| crystal | system | functional | remark | result |
|---|---|---|---|---|
| a-SiCN:H (39 at.% H, Si36N22C28H54) | reaction Si-H + H2S → Si-SH + H2 of one molecule with one Si-H bond, at one 1.49 Å bond picked as typical, with the attacked Si bonded to H at 1.49, N at 1.74, N at 1.75 and C at 1.88 Å, and the leaving H to 1 Si, with the molecule beside it, before it reacts | r²SCAN+rVV10 | the glass is a bond-switching model | Bader charge of the attacked Si 2.91 e; Bader charge of the leaving H -0.68 e; Bader charge of the molecule's S -0.07 e; Bader charge of the transferred H -0.04 e |
| gas-phase reaction SiH3N(C(CH3)(NCH(CH3)2))(CH(CH3)2) → SiH3N(C(CH3)(NCH(CH3)2))(CHCH3) + CH3 | - | r²SCAN+rVV10//PBE0-D3(BJ) | not checked against measurements | reaction enthalpy at 298 K 276.0 kJ/mol |
| m-HfO2 (110) slab in vacuum (P21/c, 8 cation layers) | with 1 × (O replaced by NH) on each face per 38 Å² cell | r²SCAN+rVV10 | not checked against measurements | mean cation Bader charge in cation layer 1 (counted from the surface, mean of both faces) 2.55 e; mean cation Bader charge in cation layer 2 (counted from the surface, mean of both faces) 2.61 e; mean cation Bader charge in cation layer 3 (counted from the surface, mean of both faces) 2.65 e; mean cation Bader charge in cation layer 4 (counted from the surface, mean of both faces) 2.65 e |
| hydroxylated α-cristobalite SiO2(101) (single silanols, 4.9 OH/nm²) | O atom (in Cl3GeH2HfO3; bonded to Ge and Hf) of the adsorbed product of the step Ge-O-H* + HfCl4 → Ge-O-HfCl3* + HCl (earlier: GeCl4 binds at O-H and loses Cl as HCl, then H2O replaces the grafted group's Cl with OH, releasing HCl (three times)), coverage 0.61 per nm² | PBEsol ΔSCF on r²SCAN+rVV10 geometries | not checked against measurements; the product may have lower forms | core-level O 1s binding-energy shift (relative to O bonded to 2 H in gaseous H2O) -2.85 eV |
| zinc blende GaN with La on 16.7% of the cation sites | stress-free, one quasi-random Ga40La8N48 cell | DFT (LDA) | not checked against measurements | lattice constant a 4.619 Å |
| bare anatase TiO2(101) | surface Ti atom (bonded to 5 O, and to O of the adsorbate; 0.5 Å below the adsorbate-free surface's top heavy atom) beside the adsorbed product of the step MoO2Cl* → MoO2* + Cl* (earlier: MoO2Cl2 dissociates at its bond to Cl), coverage 0.86 per nm² | r²SCAN on r²SCAN+rVV10 geometries | the product may have lower forms | Bader charge of Ti (ground state) 2.31 e; Bader charge of Ti (with the core hole, counting its charge) 2.11 e |
| gaseous GaH3 | - | ωB97M-V//r²SCAN+rVV10 | only r2SCAN+rVV10 has a lab check's verdict | dimerisation energy (per dimer, negative if bound) -1.11 eV |
| polar orthorhombic (Pca21) Hf0.5Zr0.5O2 with Lu on 12.5% of the cation sites and Ta on 12.5% of the cation sites | stress-free, one quasi-random Hf12Zr12Lu4Ta4O64 cell | DFT-PBEsol | not checked against measurements | Hill bulk modulus 204 GPa; Hill shear modulus 104 GPa |